Calculated properties

Compound & Space group & Theory & Hyperbolic bandwidth [eV] & Mean imaginary dielectric constant ε₂ due to interband transitions at wavelengths of 800 to 2500 nm \\
\hline
AuSb2As2 & C2/m & r2SCAN+rVV10 & 0.66 & 59 \\